{"formula": "MnAl (manganese aluminum)", "sg": "#221", "measured": "MnAl (τ, P4/mmm): ordered moment = 1.94 μB (for Mn)", "xc": "HISS", "density of states within about 0.4 eV of the Fermi level [states/eV per atom]": 0.294, "spin polarisation near the Fermi level [%]": -52.42, "largest spin moment on one atom [μB]": 4.038}
{"formula": "B2FeMn2", "sg": "#127", "case": "substitutional sulfur on the boron site (SB), 12.5% S doping", "xc": "r2SCAN meta-GGA", "density of states within about 0.4 eV of the Fermi level [states/eV per atom]": 0.448, "spin polarisation near the Fermi level [%]": 21.01, "net spin moment of the cell [μB]": 29.17, "largest spin moment on one atom [μB]": 2.779}
{"formula": "bcc elemental silver", "xc": "rSCAN", "density of states within about 0.4 eV of the Fermi level [states/eV per atom]": 0.267}
{"formula": "HfSe8TaZr2", "sg": "#10", "case": "neutral hafnium-on-zirconium antisite (HfZr) (site 2 of 2), supercell of 24 atoms", "xc": "HSE06 hybrid DFT", "density of states within about 0.4 eV of the Fermi level [states/eV per atom]": 0.241}
{"formula": "Mo3ReS4Se4", "sg": "Pmm2", "case": "neutral Se vacancy (next to 1 Mo and 2 Re), 24-atom cell", "xc": "r2SCAN+rVV10", "remark": "doubtful: the average over energy may be far from the value at the Fermi level itself, and can even change the other way", "density of states within about 0.4 eV of the Fermi level [states/eV per atom]": 0.154}
{"formula": "In7Pd8Ta", "sg": "#107", "case": "dopants on nearby sites", "xc": "HSE06 hybrid DFT", "density of states within about 0.4 eV of the Fermi level [states/eV per atom]": 0.342}
{"formula": "Al2CuNb", "sg": "#123", "case": "substitutional zinc on the copper site (ZnCu), 1/8 substitution", "xc": "HSE06 hybrid DFT", "density of states within about 0.4 eV of the Fermi level [states/eV per atom]": 0.193}
{"formula": "AsLaPt", "sg": "#194", "case": "neutral lanthanum-site vacancy (VLa) (site 1 of 2), supercell of 36 atoms", "xc": "r2SCAN meta-GGA", "density of states within about 0.4 eV of the Fermi level [states/eV per atom]": 0.325}
{"formula": "AuCr4InS8", "sg": "#216", "case": "neutral gold-on-chromium antisite (AuCr), supercell of 28 atoms", "xc": "DFT (PBEsol)", "remark": "doubtful: the moment doesn't fit the electron count, so bands are partly filled on this k-mesh", "density of states within about 0.4 eV of the Fermi level [states/eV per atom]": 0.243, "spin polarisation near the Fermi level [%]": 20.83, "net spin moment of the cell [μB]": 19.12, "largest spin moment on one atom [μB]": 2.724}
{"formula": "Cu3La4Ru", "sg": "#25", "case": "substitutional zinc on the copper site (ZnCu) (next to 7 La and 2 Ru), 1/12 substitution", "xc": "DFT (PBEsol)", "density of states within about 0.4 eV of the Fermi level [states/eV per atom]": 0.888}
{"formula": "CuSn4Ti", "sg": "#124", "case": "substitutional tungsten on the titanium site (WTi), 1/4 substitution", "xc": "SOGGA", "density of states within about 0.4 eV of the Fermi level [states/eV per atom]": 0.583}
{"formula": "BGeNb2", "sg": "#194", "case": "neutral niobium-site vacancy (VNb), supercell of 32 atoms", "xc": "r2SCAN meta-GGA", "density of states within about 0.4 eV of the Fermi level [states/eV per atom]": 0.434}
{"formula": "Ba2YbReO6", "sg": "Fm-3m", "case": "N substituting for O, 1 in 24", "xc": "HSE06 hybrid DFT", "remark": "doubtful: the run may have ended in a false, metastable or unconverged electronic or spin state", "density of states within about 0.4 eV of the Fermi level [states/eV per atom]": 0.341}
{"formula": "UPtAl", "sg": "P-62m", "case": "neutral Pt vacancy (next to 6 Al and 3 U), 27-atom cell", "xc": "DFT-LDA", "density of states within about 0.4 eV of the Fermi level [states/eV per atom]": 2.049, "spin polarisation near the Fermi level [%]": 52.32, "net spin moment of the cell [μB]": 16.59, "largest spin moment on one atom [μB]": 1.869}
{"formula": "S8TaW3", "sg": "#44", "case": "neutral tungsten-site vacancy (VW) (site 2 of 2), supercell of 24 atoms", "xc": "HISS", "density of states within about 0.4 eV of the Fermi level [states/eV per atom]": 0.160}
{"formula": "C2InSeZr4", "sg": "#187", "case": "neutral indium-site vacancy (VIn), supercell of 32 atoms", "xc": "HSEsol", "density of states within about 0.4 eV of the Fermi level [states/eV per atom]": 0.260}
{"formula": "Dy3In5Pd", "sg": "#189", "xc": "r2SCAN meta-GGA", "density of states within about 0.4 eV of the Fermi level [states/eV per atom]": 0.794, "spin polarisation near the Fermi level [%]": -58.43, "largest spin moment on one atom [μB]": 4.753}
{"formula": "Pt2ScSrZn", "sg": "#119", "case": "neutral interstitial oxygen (O_{i}), supercell of 25 atoms", "xc": "r2SCAN meta-GGA", "density of states within about 0.4 eV of the Fermi level [states/eV per atom]": 0.454}
{"formula": "C2GeNb4Sb", "sg": "#187", "case": "neutral antimony interstitial (Sb_{i}), supercell of 32 atoms", "xc": "r2SCAN meta-GGA", "density of states within about 0.4 eV of the Fermi level [states/eV per atom]": 0.443}
{"formula": "In6La5Y", "sg": "#71", "xc": "r2SCAN+D3(BJ)+SOC", "density of states within about 0.4 eV of the Fermi level [states/eV per atom]": 0.616}
{"formula": "AlCaGePt2", "sg": "#129", "case": "substitutional lead on the aluminum site (PbAl), 25% Pb doping", "xc": "r2SCAN meta-GGA", "density of states within about 0.4 eV of the Fermi level [states/eV per atom]": 0.501}
{"formula": "TaMoC2", "sg": "P-6", "xc": "HSE12s", "density of states within about 0.4 eV of the Fermi level [states/eV per atom]": 0.241}
{"formula": "Ru5Ta2V", "sg": "#55", "case": "neutral tantalum-on-vanadium antisite (Ta_{V}), supercell of 32 atoms", "xc": "SCAN", "density of states within about 0.4 eV of the Fermi level [states/eV per atom]": 0.474}
{"formula": "AlTa2", "sg": "#141", "xc": "r2SCAN meta-GGA", "density of states within about 0.4 eV of the Fermi level [states/eV per atom]": 0.477}